{"formula": "splitting of adsorbed TaF2 into adsorbed TaF and one fluorine adatom on the nitrogen-terminated (10-11) plane of epsilon-phase TaN", "xc": "r²SCAN+rVV10//rev-vdW-DF2", "remark": "the same calculation in rev-vdW-DF2 missed its lab check", "activation barrier from the adsorbed reactant [eV]": 0.66}
{"formula": "elementary step CH3N(CH2)CH3* + * → CH3N(CH)CH3* + H* on W(110)", "xc": "rev-vdW-DF2", "remark": "this method missed its lab check", "activation barrier from the adsorbed reactant [eV]": 0.51}
{"formula": "SiH2SiH2* + SiH3* formation from SiH3SiH2SiH2* on the (210) plane of TiSi with a terminating Si layer (unit cell edges b < c < a)", "xc": "rev-vdW-DF2", "remark": "this method missed its lab check; an adsorbate has partly split", "activation barrier from the adsorbed reactant [eV]": 0.57}
{"formula": "SiH3SiH(ads) → SiH3(ads) + SiH(ads) on C49-TiSi2(021) (Si termination, a < c < b)", "xc": "optB88-vdW//rev-vdW-DF2", "remark": "the same calculation in rev-vdW-DF2 missed its lab check", "activation barrier from the adsorbed reactant [eV]": 0.49}
{"formula": "reaction Al(N(CH3)2)(Cp)* → Al(Cp)* + N(CH3)2* on Al-terminated θ-CuAl2(001)", "xc": "r²SCAN+rVV10//rev-vdW-DF2", "remark": "the same calculation in rev-vdW-DF2 missed its lab check", "activation barrier from the adsorbed reactant [eV]": 0.98}
{"formula": "elementary step CH3CHC(C)O* + * → CH2CHC(C)O* + H* on Ru(10-15)", "xc": "RPBE//rev-vdW-DF2", "activation barrier from the adsorbed reactant [eV]": 0.64}
{"formula": "the reaction Ta(C2H4)Cl4* → TaCl4* + C2H4* on Al-terminated Al3Ta(110)", "xc": "optB88-vdW//rev-vdW-DF2", "remark": "the same calculation in rev-vdW-DF2 missed its lab check", "activation barrier from the adsorbed reactant [eV]": 0.68}
{"formula": "SiBr2I(a) → SiBrI(a) + Br(a) on the Si-terminated (110) face of Mo3Si", "xc": "optB88-vdW//rev-vdW-DF2", "remark": "the same calculation in rev-vdW-DF2 missed its lab check", "activation barrier from the adsorbed reactant [eV]": 0.25}
{"formula": "the reaction CHC* → C2* + H* on Mo(321)", "xc": "rev-vdW-DF2", "remark": "this method missed its lab check", "activation barrier from the adsorbed reactant [eV]": 0.73}
{"formula": "reaction SiClI3* → SiI3* + Cl* on Si-terminated ZrSi2(021) (axes c < a < b)", "xc": "RPBE//rev-vdW-DF2", "remark": "the path may rise further; only an estimate, as no saddle converged; the reactant is unbound in this method, so this means little; the top lies below the separated reactants or products", "activation barrier from the adsorbed reactant [eV]": -0.43}
{"formula": "SiH3N(CH3)2(a) → SiH2N(CH3)2(a) + H(a) on the Si-terminated (10-12) face of TaSi2", "xc": "rev-vdW-DF2", "remark": "this method missed its lab check", "activation barrier from the adsorbed reactant [eV]": 0.10, "energy of the transition state relative to the gas-phase reactant [eV]": -1.55}
{"formula": "cyclo[CCCH2CHCHCCH2CH]* → cyclo[CCCH2CHCHCCHCH]* + H* on Rh(111)", "xc": "optB88-vdW//rev-vdW-DF2", "remark": "the same calculation in rev-vdW-DF2 missed its lab check", "activation barrier from the adsorbed reactant [eV]": 0.66}
{"formula": "elementary step CF3C(O)O* + * → CF2C(O)O* + F* on Ir(111)", "xc": "r²SCAN+rVV10//rev-vdW-DF2", "remark": "the same calculation in rev-vdW-DF2 missed its lab check; the barrier may be too low, as DFT didn't follow the whole path", "activation barrier from the adsorbed reactant [eV]": 1.49}
{"formula": "CH3NH* → CH2NH* + H* on Al/Rh-terminated RhAl(110)", "xc": "RPBE//rev-vdW-DF2", "activation barrier from the adsorbed reactant [eV]": 0.93}
{"formula": "the reaction CH3CH(CH3)OH* → CH3CH(CH2)OH* + H* on Ni(111)", "xc": "optB88-vdW//rev-vdW-DF2", "remark": "the same calculation in rev-vdW-DF2 missed its lab check", "activation barrier from the adsorbed reactant [eV]": 0.91, "energy of the transition state relative to the gas-phase reactant [eV]": 0.10}
{"formula": "the reaction CH2CCH* → CHCCH* + H* on Si-terminated CoSi2(111)", "xc": "optB88-vdW//rev-vdW-DF2", "remark": "the same calculation in rev-vdW-DF2 missed its lab check", "activation barrier from the adsorbed reactant [eV]": 1.46}
{"formula": "bond cleavage in Mo(NH2)I* yielding Mo(NH)I* and H* on the Mo/N-terminated (001) facet of β-phase Mo2N", "xc": "RPBE//rev-vdW-DF2", "remark": "the program warned about an electronic state", "activation barrier from the adsorbed reactant [eV]": 1.30}
{"formula": "the reaction Ti(CH3)2Cp2* → Ti(CH3)2(Cp)* + (Cp)* on Al-terminated Al3Ti(110)", "xc": "optB88-vdW//rev-vdW-DF2", "remark": "the same calculation in rev-vdW-DF2 missed its lab check; it probably has a faster way to split; only an estimate, as no saddle converged", "activation barrier from the adsorbed reactant [eV]": 1.93, "energy of the transition state relative to the gas-phase reactant [eV]": 1.18}
{"formula": "elementary step SiI3OH* + * → SiI3* + OH* on tetragonal MoSi2(112) with Si termination", "xc": "RPBE//rev-vdW-DF2", "remark": "only an estimate, as no saddle converged; further bonds break past the saddle; the reactant is unbound in this method, so this means little", "activation barrier from the adsorbed reactant [eV]": 0.16}
{"formula": "reaction SiCl2OC(CH3)(CHC(CH3)(O))* → acac* + SiCl2* on Ni/Si-terminated NiSi(010) (axes b < a < c)", "case": "acac: acetylacetonate", "xc": "rev-vdW-DF2", "remark": "this method missed its lab check; the barrier may be too low, as DFT didn't follow the whole path", "activation barrier from the adsorbed reactant [eV]": 0.29}
{"formula": "Ir(CH2CHCH2)3* → Ir(CH2CHCH2)2(CH2CHCH)* + H* on Al/Ir-terminated IrAl(110)", "xc": "r²SCAN+rVV10//rev-vdW-DF2", "remark": "the same calculation in rev-vdW-DF2 missed its lab check; the barrier may be too low, as DFT didn't follow the whole path", "activation barrier from the adsorbed reactant [eV]": 0.32, "energy of the transition state relative to the gas-phase reactant [eV]": -0.65}
{"formula": "the reaction CHNH2* → CNH2* + H* on Co(0001)", "xc": "rev-vdW-DF2", "remark": "this method missed its lab check; the program warned about an electronic state", "activation barrier from the adsorbed reactant [eV]": 0.11}
{"formula": "elementary step SiH2Cl* + * → SiHCl* + H* on Cu(111)", "xc": "optB88-vdW//rev-vdW-DF2", "remark": "the same calculation in rev-vdW-DF2 missed its lab check", "activation barrier from the adsorbed reactant [eV]": 0.34}
{"formula": "the reaction Ni(iPr-dad)2* → Ni(CH3CH(CH3)NCHCHNC(CH3)CH3)(iPr-dad)* + H* on Al/Ni-terminated NiAl(110)", "case": "iPr-dad: 1,4-diisopropyl-1,4-diazabutadiene", "xc": "RPBE//rev-vdW-DF2", "remark": "the reactant is unbound in this method, so this means little", "activation barrier from the adsorbed reactant [eV]": 0.99}